First-principles data

optB88-vdW//rev-vdW-DF2 predicts that the surface reaction HCOOH(ads) → HCO(ads) + OH(ads) on PF3-covered Rh(111) (3.0 PF3 per nm²) (lateral cell area: 1.01 nm²) (remark: the same calculation in rev-vdW-DF2 missed its lab check on clean surfaces' barriers; the barrier may be too high, as the path starts above the reactants' lowest state; the clean surface's value is doubtful) has a change in apparent activation energy relative to the clean surface, both measured from the gas phase of -0.03 eV.

r2SCAN+rVV10//rev-vdW-DF2 gives the reaction N2O* → NO* + N* on Ru(0001) precovered with 3.1 Me-amd per nm² (1.59 nm² cell, Me-amd: N,N'-dimethylacetamidinate) (remark: the same calculation in rev-vdW-DF2 missed its lab check on clean surfaces' barriers; the clean surface's cell may differ in width) a change in apparent activation energy relative to the clean surface, both measured from the gas phase of 0.15 eV.

optB88-vdW//rev-vdW-DF2 gives the reaction AlH3(N(CH3)3)* → AlH2(N(CH3)3)* + H* on Mo(110) precovered with 2.3 (Cp) per nm² (lateral cell area: 1.75 nm²) (remark: the same calculation in rev-vdW-DF2 missed its lab check on clean surfaces' barriers; the clean surface's cell may differ in width) a change in apparent activation energy relative to the clean surface, both measured from the gas phase of 0.28 eV.